Computed values

AuCu2Sn [Pmmn]; GGA-PBEsol; mean atomic volume 15 A^3/atom